Computed values

Within r2SCAN+rVV10, an m-Hf0.5Zr0.5O2 (-111) slab in vacuum (P21/c, 5 cation layers) (Hf and Zr on alternating planes, each surface covered with 1 NH3 per 44 Å² cell) (remark: not checked against measurements) is found to have a surface stress along the cell's 6.73 Å edge (positive if tensile) of 3.94 N/m, a surface stress perpendicular to the cell's 6.73 Å edge (positive if tensile) of 2.50 N/m and a magnitude of the shear surface stress along the cell's 6.73 Å edge of 0.34 N/m.